monoclinic hafnia (P2_1/c, #14), Ca–Si complex (Ca_Hf–Si_Hf), charge -1, spin 1/2, about C1 symmetry, nucleus: Ca with 7 O at 2.19 to 2.78 Å, part of the defect, 2.78 Å from the atom with the most spin by r2SCAN on HSE06 geometries (remark: this charge is never the stable one) → ⁴³Ca quadrupolar coupling constant C_Q -6.04 MHz, Voronoi atomic spin population ρ 0.004 electrons
alpha-Al2O3 (R-3c), Ca on Al's site next to Si on Al's site, charge +2, spin 1, about C1 symmetry, nucleus: Ca with 6 O at 2.07 to 2.35 Å, part of the defect, 4.13 Å from the atom with the most spin by DD-PBE0 on HSE06 geometries → ⁴³Ca quadrupolar coupling constant C_Q 4.12 MHz, Voronoi atomic spin population ρ 0.027 electrons
wurtzite gallium(III) nitride (P6_3mc, #186), Ca–In complex (Ca_Ga–In_Ga), charge 0, spin 1/2, about C1 symmetry, nucleus: Ca with 4 N at 2.20 to 2.26 Å, part of the defect, 2.26 Å from the atom with the most spin by DFT-HSE06 → ⁴³Ca quadrupolar coupling constant C_Q -3.73 MHz, η 0.46, Voronoi atomic spin population ρ 0.042 electrons, integrated s spin density inside the atomic PAW sphere 0.003 electrons, l = 1 component of the spin population in the atom's PAW sphere 0.012 electrons, d-projected spin magnetization within the atom's PAW sphere 0.027 electrons
w-aluminum nitride, Ca–Mg complex (Ca_Al–Mg_Al), charge +1, spin 3/2, about Cs symmetry, nucleus: Ca with 5 N at 2.20 to 2.75 Å, part of the defect, 2.2 Å from the atom with the most spin by PBEsol on HSE06 geometries (remark: a state with opposed spins is lower; the ground state is unsure) → ⁴³Ca quadrupolar coupling constant C_Q 2.61 MHz, Voronoi atomic spin population ρ 0.109 electrons